First-principles data

a-SiO₂ with a Si-CH₃ coverage of 4.1 nm⁻², RuO4 adsorbed, at a gas pressure of 10 Pa, in a 1.45 nm² simulation cell
functional: transition-state theory on optB88-vdW//r2SCAN+rVV10
remark: not checked against measurements; a lower, reacted state exists; one patch of a glass that a learned potential made; the slab may have a lower form
log10(θ) at adsorption-desorption equilibrium for the intact molecule, 250 °C, reactions ignored: -5.8